Computed values

* chalcopyrite BeGeP2: ensemble Monte Carlo (on r²SCAN's valleys corrected by HSE06) v_drift (electrons, F = 20 kV/cm) 0.71 10⁷ cm/s